Formula, Symmetry, Theory, Remark, Top optical phonon [cm-1]
ordered Mg0.5Zn0.5Cl2, C2/m, PBE+D3(BJ), without LO-TO splitting, 326
ordered Ga0.2Al0.8P0.8As0.2, R3m, PET-MAD-S 1.6+D3(BJ) (machine-learned potential), without LO-TO splitting, 484
ordered SnPtS3.5Se0.5, Cm, PET-OMat-S+D3(BJ) (machine-learned potential), without LO-TO splitting, 337
titanium molybdenum phosphide TiMoP2, Imm2, GGA-PBEsol, without LO-TO splitting, 423
AgPbSn, Fmmm, MACE-MPA-0 (machine-learned potential), without LO-TO splitting, 126
HfSiC2, P3m1, GGA-PBEsol, without LO-TO splitting, 819
In3Se2S, Cm, PET-OMAD-S+D3(BJ) (machine-learned potential), without LO-TO splitting, 296
lead tin selenide PbSn4Se5, I4/mmm, SevenNet-l3i5 (machine-learned potential), without LO-TO splitting, 133
ordered Mg0.5Zn0.5Se, R3m, GGA-PBEsol, without LO-TO splitting, 293
ordered CdS0.25Se0.25Te0.5, R3m, Stillinger-Weber (force field), without LO-TO splitting, 343
vanadium tantalum carbide VTaC2, P4/mmm, PET-OMat-S (machine-learned potential), without LO-TO splitting, 674
Cu2ZrWO6, R-3, GGA-PBEsol, without LO-TO splitting, 802
MoGeSi, Pnma, MACE-MPA-0 (machine-learned potential), without LO-TO splitting, 333
ordered Hf0.5Ti0.5GeSi, F222, PET-OMat-S (machine-learned potential), without LO-TO splitting, 315
Ag-Cu-Al compound Ag2CuAl, P3m1, PET-OMat-S (machine-learned potential), without LO-TO splitting, 307
SnGeSSe, R3m, GGA-PBEsol, doubtful: it relaxed to a cell whose proportions differ from the given one's by over 8%; without LO-TO splitting, 205
hafnium niobium carbide Hf5NbC6, C2/m, GGA-PBE, without LO-TO splitting, 694
ordered Cd0.5Hg0.5S0.5Te0.5, P3m1, GGA-PBEsol, without LO-TO splitting, 242
In3Ga3S2Se4, Cm, SevenNet-l3i5+D3(BJ) (machine-learned potential), without LO-TO splitting, 289
InAlAsBi, R3m, PET-OMAD-S (machine-learned potential), without LO-TO splitting, 330
Sn2K2CTe, P3m1, PET-OMat-S (machine-learned potential), without LO-TO splitting, 361
Pb2RbAsBr2, P-6m2, MACE-MPA-0 (machine-learned potential), without LO-TO splitting, 150
Zr4CN3, C2/m, GGA-PBEsol, without LO-TO splitting, 598
Cu2InAlO4, C2/m, MACE-MPA-0+D3(BJ) (machine-learned potential), without LO-TO splitting, 675